Crystal; Space group; Method; Result
dolomite-type BaTi(BO3)2; -; r²SCAN+U; calculated band gap 3.07 eV
CoNbCl6; Fdd2; PBE; "largest atomic moment 1.95 μB; magnetisation 0.11 T; lead of parallel spins over the best other order 0.3 meV per magnetic atom"
monoclinic LiFeSiO4; Pc, #7; PBE; "density 2.90 g/cm³; cohesive energy 5.46 eV/atom"
monoclinic BeBO2F; Cc, #9; PBE; formation energy -2.70 eV/atom